Compound & System & Theory & Remark & Gibbs energy ΔG at 25 °C of transition state 2 (2 hydrogen transfers) referenced to infinitely separated reactants [kJ mol⁻¹] & ΔG(TS3, Sn–O cleavage) vs. separated reactants at 25 °C [kJ mol⁻¹] \\
\hline
the aqueous cleavage of the Sn-O bond of Sn(OH)3-OSn(OH)3 (a cluster model of SnO2) by H3PO4 & 3 further explicit waters, etchant at 1 mol/L, a path on which the metal first binds the new group & ωB97M-V/SMD//B3LYP-D4 & this method missed its lab check; in ωB97M-V/SMD it lies below a neighboring minimum, so is no barrier from that side; includes the metal's uptake of water; the metal may hold too few waters; forms with a further bridge, which can be much lower, were left out & -46.7 & -54.6 \\